fluorinated bixbyite In2O3(111) slab with 3.4 bridge-site F atoms per nm² of surface, O atom (in C5HF6O2; bonded to C, and to In of the surface; one of 2 alike) of reacted hexafluoroacetylacetone (enol) (split into C5HF6O2 (on In) and H (on O)), adsorbate coverage of 0.56 per nm² / HSE06 ΔSCF on r²SCAN+rVV10 geometries (remark: not checked against measurements; other products may be lower) / O 1s XPS binding-energy shift relative to O bonded to C in gaseous 1,1,1,5,5,5-hexafluoro-2,4-pentanedione: -1.25 eV
the aqueous cleavage of the Ge-O bond of Ge(OH)3-OGe(OH)3 (a cluster model of GeO2) by HF2⁻, no further explicit waters, etchant at 1 mol/L, associative path / r²SCAN-D4/SMD//B3LYP-D4 (remark: this method missed its lab check; the change with temperature is unreliable; the vibrations don't confirm a saddle; with so few waters the barrier may be far off) / lg(k/s⁻¹) per bond from Eyring theory at 80 °C and c(etchant) = 1 mol/L: 7.9
wurtzite AlN (P63mc), Ca on Al's site next to Sc on Al's site, charge 0, spin 1/2, about C1 symmetry, nucleus: Al with 4 N at 1.86 to 1.90 Å, 1.9 Å from the atom with the most spin / DD-PBE0 on HSE06 geometries / ²⁷Al quadrupolar coupling constant: 6.41 MHz / local spin population from Voronoi analysis: -0.004 electrons
CH3CHNCH3 adsorbed on Co/Si-terminated CoSi2(110) / detailed balance with unit sticking on rev-vdW-DF2 (remark: this method missed its lab check on binding energies) / log10(k_des/s⁻¹) at 200 °C: 1.1 / log10(k_des/s⁻¹) at 300 °C: 4.0 / log10(k_des/s⁻¹) at 400 °C: 6.0
cyclo[C(O)CCHCH2CHCCH2CH2] adsorbed on Pt(111) / rev-vdW-DF2 (remark: this method missed its lab check) / formation energy taking H2O(g), CH4(g) and H2(g) as reference states: 7.61 eV
amorphous In-Zn-O with In:Zn = 5:1, O atom (bonded to 4 In; 3.50 Å from the defect) at an O vacancy (charge +2; the missing O was bonded to 3 In; nearest metals In at 2.3 Å, In at 2.4 Å, In at 2.4 Å, In at 3.2 Å and In at 3.5 Å) / r2SCAN meta-GGA (remark: not checked against measurements; a learned potential made the glass; without the cell's charged background, about 0.2 eV higher per unit of positive charge; with the core hole its sign may differ) / O 1s binding energy shift in the initial-state approximation, relative to the O mean in the pristine film: 0.77 eV / O 1s BE shift (initial state only, same atom, defective minus pristine): 0.21 eV
baddeleyite-type hafnium oxide, substitutional indium on the hafnium site neighboring substitutional sulfur on the oxygen site, charge-state-specific ground-state geometry / HSE06 hybrid DFT (remark: not checked against measurements) / P_min (q = +3, EF at VBM), lowest principal value of the elastic dipole tensor Pij (P > 0 for expansion): 11.0 eV / intermediate principal value of the elastic dipole tensor (positive = expansive) for charge state +3, Fermi level at the VBM: 21.4 eV / highest principal component of the elastic dipole tensor, P_max (charge state +3, Fermi level at the valence band maximum, positive for expansion of the host): 31.1 eV
reaction Mo(cyclo[CCHCHCHCH])* → Mo* + cyclo[CCHCHCHCH]* on Mo/N-terminated β-Mo2N(001) / rev-vdW-DF2 (remark: this method missed its lab check; DFT didn't follow the whole path) / ETS − EIS, with the adsorbed reactant as initial state: 1.57 eV
SiO2 on polar-face Al0.25Ga0.75N, N atom (bonded to 1 Al at 1.79 Å and 2 Ga at 1.84 to 1.85 Å; 0.0 Å from the defect's centre; 1.0 Å into the Al0.25Ga0.75N from the interface at the N face (000-1) of Al0.25Ga0.75N) at an N dangling bond (backed by two Ga and one Al) (charge -1; 1.0 Å into the Al0.25Ga0.75N from the interface at the N face (000-1) of Al0.25Ga0.75N) in a stack / HSE06 hybrid DFT (remark: one small model of the interface) / q_IAO(N) in the ground state: -0.99 e
N DB with three Ga back bonds near the SiO2/GaN interfaces on the polar faces, 0.9 Å into the GaN from interface 2, the N face, (000-1), of GaN against SiO2, total charge 0, reaction: N-H + H′2 → N-H′ + HH′ / RPBE + transition-state theory with a kT/h prefactor (remark: one path at one site in one model; not checked against measurements) / common logarithm of the forward rate coefficient in s⁻¹, with zero-point correction, at 125 °C: -20.8 / common logarithm of the forward rate coefficient in s⁻¹, with zero-point correction, at 400 °C: -6.8 / decadic logarithm of the ZPVE-corrected rate constant of the reverse reaction in s⁻¹ at 125 °C: -20.8 / decadic logarithm of the ZPVE-corrected rate constant of the reverse reaction in s⁻¹ at 400 °C: -6.8
MgCl2(10-14), ligand transfer Cl* + Zn(C2H5)2 → C2H5* + ZnCl(C2H5), which hands C2H5 to a top Mg atom (originally bonded to 5 Cl), 1.56 nm² cell / r²SCAN+rVV10 (remark: not checked against measurements) / adsorption energy of the unreacted molecule (negative = exothermic): -0.74 eV / ΔE_rxn (separated reactants → adsorbed products, before desorption): 0.54 eV / reaction energy ΔE = E(separated products) − E(separated reactants), lowest-energy surface structure found: 1.05 eV
amorphous In-Ga-O with In:Ga = 1:2, Ga atom (bonded to 4 O; 3.39 Å from the defect) at interstitial H (charge -1; as H on metal; nearest metals Ga at 1.7 Å, In at 1.9 Å, Ga at 3.0 Å, Ga at 3.3 Å and In at 3.3 Å) / HSE06 on r²SCAN geometries (remark: such values missed their lab check; a learned potential made the glass; usually not the lowest form at this charge) / ⁷¹Ga quadrupole coupling C_Q (eQV_zz/h): 18.7 MHz